Sr₃GeO₅ in I4/mcm by DFT-HSE06 => theoretical widest gap near the Fermi level 4.402 eV, theoretical gap between filled and empty levels 4.402 eV
Ba₃SiCl₂ in Immm, Se incorporated on the Cl sublattice (Se_Cl), site fraction 1/10 by DFT-HSE06 => theoretical widest gap near the Fermi level 0.217 eV, theoretical gap between filled and empty levels 0.000 eV
La2GeBr2 in P-3m1 by TM => theoretical widest gap near the Fermi level 0.340 eV, theoretical gap between filled and empty levels 0.340 eV
Al₇P₆As in Imm2, neutral P-site vacancy (V_P) (site 1 of 3), calculated in a cell of 28 atoms by DSH (remark: doubtful) => theoretical widest gap near the Fermi level 0.640 eV, net spin moment of the cell 0.000 μB, largest spin moment on one atom 0.000 μB
W₂SSeTe₂ in P3m1 by GW (G0W0@r²SCAN) => theoretical widest gap near the Fermi level 0.713 eV, theoretical gap between filled and empty levels 0.713 eV
wurtzite CdSe in P6₃mc, Mn incorporated on the Cd sublattice (Mn_Cd), site fraction 1/18 by sX-LDA => theoretical widest gap near the Fermi level 1.309 eV, theoretical gap between filled and empty levels 1.309 eV, net spin moment of the cell 5 μB, largest spin moment on one atom 4.682 μB; vs lab value: undoped CdSe (hexagonal, P63mc): band gap = 1.7 eV
Sn₂S₃Se in P3m1 by HSE06@PBE => theoretical widest gap near the Fermi level 1.394 eV, theoretical gap between filled and empty levels 1.394 eV
Ga4Al4As7Sb in Cm, Si substituting for Al (site 4 of 4), 1 in 8 by DFT-HSE06 => theoretical widest gap near the Fermi level 0.699 eV, theoretical gap between filled and empty levels 0.000 eV
Sn3Si3N8 in C2 by mBJ => theoretical widest gap near the Fermi level 2.360 eV, theoretical gap between filled and empty levels 2.360 eV
GaZnNO in Pca2₁, Ti incorporated on the Ga sublattice (Ti_Ga), site fraction 1/8 by LDA+U => theoretical widest gap near the Fermi level 1.714 eV, theoretical gap between filled and empty levels 0.000 eV
CaYAgS3 in P21/m by DFT-HSE06 => theoretical widest gap near the Fermi level 1.928 eV, theoretical gap between filled and empty levels 1.928 eV
Ga₃In₃P₂As₄ in P3m1, Si incorporated on the In sublattice (Si_In) (next to 4 P), site fraction 1/9 by DFT-HSE06 => theoretical widest gap near the Fermi level 0.587 eV, theoretical gap between filled and empty levels 0.000 eV
ZnHgSe₂ in Pmn2₁ by GW (G0W0@r²SCAN) => theoretical widest gap near the Fermi level 0.468 eV, theoretical gap between filled and empty levels 0.468 eV
ZnAgPO₄ in I4̄ by r²SCANh => theoretical widest gap near the Fermi level 3.357 eV, theoretical gap between filled and empty levels 3.357 eV
NiCs₂P₂S₆ in P2₁/c, Ba incorporated on the Cs sublattice (Ba_Cs), site fraction 1/8 by DFT (LDA) (remark: doubtful) => theoretical widest gap near the Fermi level 0.915 eV
Al₂Ga₄P₃As₃ in P4̄m2, Si incorporated on the Ga sublattice (Si_Ga) (site 1 of 2), site fraction 1/16 by DFT-HSE06 => theoretical widest gap near the Fermi level 1.645 eV, theoretical gap between filled and empty levels 0.000 eV